ordered Y₂Mg₀.₅Zn₀.₅ [P4/mmm, #123] by DFT-LDA → formation energy per atom -0.13 eV/atom
intermetallic ZrRuCu₂ [P4/mmm, #123] by r²SCAN → formation energy per atom -0.24 eV/atom
Tl2Ga2STe3 [P3m1] by rVV10 → formation energy per atom -0.20 eV/atom
tungsten niobium carbide WNbC₂ [Pmm2, #25] by GGA-PBEsol → formation energy per atom -0.21 eV/atom
intermetallic LaAg₂Al₂ [I4/mmm, #139] by SCAN+rVV10 → formation energy per atom -0.45 eV/atom
hexagonal Y2O2S [P-3m1] by LAK → formation energy per atom -3.56 eV/atom
intermetallic Rh₃Ag [Cmmm, #65] by r²SCAN → formation energy per atom 0.25 eV/atom
intermetallic PdPt [R3̄m, #166] by PET-OMat-S (machine-learned potential) → formation energy per atom -0.02 eV/atom
lanthanum fluoroselenide [P6̄m2, #187] by RPA@r²SCAN → formation energy per atom -3.19 eV/atom
ordered GeS₀.₂Se₀.₂Te₀.₆ [R3m, #160] by MACE-MPA-0 (machine-learned potential) (remark: doubtful: it relaxed to a cell whose proportions differ from the given one's by over 8%) → formation energy per atom -0.10 eV/atom
Cu₃GeS₄ [I4̄2m, #121] by r²SCAN → formation energy per atom -0.45 eV/atom
ordered Zr₀.₅Ti₀.₅Se₂ [P1̄, #2] by AM05 (remark: doubtful: it includes the strain energy of another functional's geometry) → formation energy per atom -1.13 eV/atom
RbCdYCl6 [P312] by LAK (remark: doubtful: it includes the strain energy of another functional's geometry) → formation energy per atom -2.24 eV/atom
intermetallic TiNbPtAl₃ [Amm2, #38] by PET-OMat-S (machine-learned potential) → formation energy per atom -0.64 eV/atom
NaLi2Tl2Br5 [Cm] by HSE → formation energy per atom -1.40 eV/atom
hafnium niobium selenide HfNb₂Se₆ [P3̄1m, #162] by r²SCAN (remark: doubtful: it includes the strain energy of another functional's geometry) → formation energy per atom -1.10 eV/atom